Calculated properties

We ran HSE06 on La2ScAlO6 (lanthanum scandium aluminum oxide) [No. 187] (at the lattice parameters of Y2ScAlO6) and found that its calculated E_gap is 4.91 eV.